Computed values

At the PBEsol level, Si substituting for Ga (5-fold site) in Sr2MgGa3Al4 (space group C222) (1 in 9) shows a near-Fermi-level density of states (DOS, window half-width ≈ 0.4 eV) of 0.295 states/eV per atom.
According to HSE06, a Li-on-Au substitution (Li$_\text{Au}$) in SrAuSi (space group P-6m2) (1 out of 8) has a near-Fermi-level density of states (DOS, window half-width ≈ 0.4 eV) of 0.442 states/eV per atom.